| compound | symmetry | system | method | volume [A^3/atom] |
|---|---|---|---|---|
| GeSi2O6 | C222 | +0.5% uniaxial strain along [100] | MACE-MPA-0 (machine-learned potential) | 14.9 |